DFT results

Within DFT (PBEsol), Co<sub>9</sub>AlGa<sub>2</sub> [Immm] is found to have a calculated band gap of 0.00 eV. CoNiMn<sub>2</sub> [P4/mmm] was studied in r2SCAN+rVV10, where its magnetic moment equals 2.26 μB per atom. Within r2SCAN meta-GGA, TiNb2TaC3 [R3m] is found to have a DOS within ~0.2 eV of E<sub>F</sub> of 0.514 states/eV per atom. Ni<sub>5</sub>Sn [Cmmm] was studied in rev-vdW-DF2, where its DOS within ~0.4 eV of E<sub>F</sub> equals 1.449 states/eV per atom. Within rMS-RPBEl, NbRuIrCo [Pmmm] is found to have a calculated band gap of 0.00 eV. Cd<sub>3</sub>SeTe<sub>2</sub> [Immm] was studied in r2SCAN meta-GGA, where its density equals 7.034 g/cm^3, its average nearest-neighbor distance ⟨d<sub>NN</sub>⟩ equals 2.914 Å, its lattice parameter along the a axis equals 4.179 Å, its length of lattice vector b equals 5.974 Å, its lattice parameter c equals 12.70 Å and its average nearest-neighbor distance at the 6-coordinate Cd site equals 2.981 Å. Within DFT (PBEsol), BaCa<sub>3</sub>ZnTe<sub>5</sub> [Cm] is found to have a hole effective mass (harmonic mean over directions) of 0.359 m_e. Within HSE06 hybrid DFT, Lu<sub>2</sub>Sn [P6<sub>3</sub>/mmc] is found to have a wavenumber of the lowest-lying optical phonon at the Brillouin zone centre (negative if imaginary) of 57.22 cm^-1. Within PET-MAD-S 1.6 (machine-learned potential), Pt2CuAl [P4mm] is found to have a wavenumber of the lowest-lying optical phonon at the Brillouin zone centre (negative if imaginary) of 84.63 cm^-1. Z-phase NbCrN ([100]–[001] shear strain: +4.5%) was studied in SevenNet-0 (machine-learned potential), where its E(ε) − E(0) equals 3.394 meV atom⁻¹ and its shear stress equals 2.243 GPa. LaAlSe<sub>2</sub> [P2<sub>1</sub>/m] was studied in DD-r2SCANH, where its calculated band gap equals 1.37 eV. VSn<sub>3</sub> [I4/mmm] was studied in AM05 (remark: doubtful: it includes the strain energy of another functional's geometry), where its formation energy per atom equals 0.30 eV per atom. Na2PbGeTe3Se [Cm] was studied in DFT (PBEsol), where its longitudinal acoustic velocity (polycrystalline average) equals 2.361 km s⁻¹, its isotropic aggregate V<sub>S</sub> equals 1.022 km s⁻¹ and its Debye temperature from elastic constants equals 112.3 K. InMnGaF<sub>6</sub> [P312] (+3% isotropic strain within the (0001) plane) was studied in r2SCAN+rVV10, where its average volume per atom equals 16.2 Å^3/atom. Within DFT (PBEsol), Sr2Au [Pnnm] (-1.2% biaxial strain in the (010) plane) (remark: without LO-TO splitting) is found to have a highest Γ-point phonon frequency of 133 cm^-1. Ba3Ga2O6 [I4/mmm] was studied in HSE06 hybrid DFT, where its density equals 6.359 g/cm^3, its average nearest-neighbor distance ⟨d<sub>NN</sub>⟩ equals 2.158 Å, its lattice parameter along the a axis equals 3.954 Å, its lattice parameter c equals 21.63 Å and its average Ba-site bond length (first coordination sphere) equals 2.789 Å. LuScCu<sub>2</sub>O<sub>2</sub>Te<sub>2</sub> [P4mm] was studied in B1WC, where its calculated band gap equals 1.39 eV. Within r2SCAN meta-GGA, NaLi2BiBr6 [R-3] is found to have a calculated band gap of 3.80 eV. Within r2SCAN meta-GGA, KPd<sub>2</sub>H [Fd-3m] is found to have a formation energy per atom of -0.23 eV per atom. AgAlS<sub>2</sub> [P3m1] (-1.5% isotropic strain within the (0001) plane) was studied in PET-MAD-S 1.6 (machine-learned potential), where its E(ε) − E(0) equals 4.151 meV atom⁻¹ and its mean in-plane stress σ<sub>∥</sub> (positive = tensile) equals -2.493 GPa. Within r2SCAN meta-GGA, Al<sub>3</sub>NP<sub>2</sub> [P6<sub>3</sub>mc] (under 7.5 GPa pressure) is found to have an average volume per atom of 15.8 Å^3/atom. CoAl2 [Fm-3m] was studied in SCAN+rVV10, where its average volume per atom equals 14.4 Å^3/atom. Within MACE-MPA-0 (machine-learned potential), Rb<sub>3</sub>CuI<sub>2</sub> [Immm] (+1.5% isotropic strain within the (001) plane) is found to have an E(ε) − E(0) of 1.002 meV atom⁻¹ and a mean in-plane stress σ<sub>∥</sub> (positive = tensile) of 0.211 GPa. Within HSE06+D3(BJ), TiPtS2Se2 [P-3m1] (at 4.5 GPa) is found to have a wavenumber of the lowest-lying optical phonon at the Brillouin zone centre (negative if imaginary) of 60.70 cm^-1. Within rVV10, HfSn<sub>2</sub>S<sub>6</sub> [R-3] (remark: without LO-TO splitting) is found to have a highest Γ-point phonon frequency of 311 cm^-1. ScIr2AgB2 [Cmmm] was studied in r2SCAN meta-GGA, where its formation energy per atom equals -0.29 eV per atom. Sr<sub>3</sub>CaCl<sub>4</sub>Br<sub>4</sub> [Cm] was studied in DFT (PBEsol) (remark: doubtful), where its hole effective mass (harmonic mean over directions) equals 1.812 m_e. Within r2SCAN meta-GGA, MnFe<sub>2</sub>Ni<sub>3</sub> [P2/m] (remark: doubtful: it relaxed to a cell whose proportions differ from the given one's by over 8%) is found to have a magnetic moment of 1.95 μB per atom. AgCu [Pm-3m] was studied in WC, where its bulk modulus equals 133 GPa. Within r2SCAN meta-GGA, Nb8Ni3Ru [C2/m] is found to have a density of 8.963 g/cm^3, an average nearest-neighbor distance ⟨d<sub>NN</sub>⟩ of 2.611 Å, a lattice parameter along the a axis of 8.534 Å, a length of lattice vector b of 7.186 Å, a lattice parameter c of 6.528 Å and a lattice angle β of the conventional cell of 109.2 deg. Within DFT (PBEsol), Hg6S2Se3Te [P3m1] (remark: without LO-TO splitting) is found to have a highest Γ-point phonon frequency of 256 cm^-1. As measured, unstrained MgGeP2 (sphalerite, F-43m) has a band gap of 2.0 eV. Within HISS+SOC, MgGeP<sub>2</sub> [I-42d] (-2% isotropic strain within the (100) plane) is found to have a calculated smallest direct gap of 2.198 eV, an E(ε) − E(0) of 6.476 meV atom⁻¹ and a mean in-plane stress σ<sub>∥</sub> (positive = tensile) of -2.436 GPa.